Simulation summary

compound	space group	theory	E_form [eV/atom]
CaFe2O4-type SrIn2O4	-	DFT (r2SCAN)	-2.25
Pd5InP (palladium indium phosphide)	P4/mmm	DFT (r2SCAN)	-0.60